{"formula": "Mg2ZnV2O8", "sg": "#12", "xc": "r²SCAN", "bulk modulus K [GPa]": 128}
{"formula": "La5NO2SeS3", "sg": "#8", "xc": "SevenNet-0 (machine-learned potential)", "bulk modulus K [GPa]": 65}
{"formula": "Li3Nb2VCo3Al3", "sg": "#9", "xc": "GGA-PBEsol", "bulk modulus K [GPa]": 137}
{"formula": "In2CS", "sg": "#115", "xc": "HSE", "bulk modulus K [GPa]": 89}
{"formula": "KInTe2", "sg": "I4/mcm", "xc": "PET-OMat-S (machine-learned potential)", "bulk modulus K [GPa]": 15}
{"formula": "Nb3CrAl2C2", "sg": "P3m1", "xc": "PET-OMat-S (machine-learned potential)", "bulk modulus K [GPa]": 160}
{"formula": "Ti2NiPtGe2", "sg": "#115", "xc": "HISS", "bulk modulus K [GPa]": 178}
{"formula": "TaCuZn2", "sg": "#99", "xc": "GGA-PBEsol", "bulk modulus K [GPa]": 145}
{"formula": "W3Mo2Ge2Si8", "sg": "#12", "xc": "GGA-PBEsol", "bulk modulus K [GPa]": 219}
{"formula": "Al2PAs", "sg": "P4/mmm", "xc": "GGA-PBEsol", "bulk modulus K [GPa]": 99}
{"formula": "TiMo11", "sg": "#65", "xc": "GGA-PBEsol", "bulk modulus K [GPa]": 265}
{"formula": "SrCaZnAs2", "sg": "#36", "xc": "GGA-PBEsol", "bulk modulus K [GPa]": 49}
{"formula": "MoRh2Cu", "sg": "I4/mmm", "xc": "GGA-PBEsol", "remark": "doubtful: it relaxed to a cell whose proportions differ from the given one's by over 8%", "bulk modulus K [GPa]": 271}
{"formula": "PtPd3Cu3", "sg": "#148", "xc": "SevenNet-l3i5 (machine-learned potential)", "bulk modulus K [GPa]": 185}
{"formula": "Ti4MoWCr6", "sg": "I4/mmm", "xc": "GGA-PBEsol", "bulk modulus K [GPa]": 206}
{"formula": "Pt5Ag6", "sg": "#12", "xc": "PET-OMAD-S (machine-learned potential)", "bulk modulus K [GPa]": 168}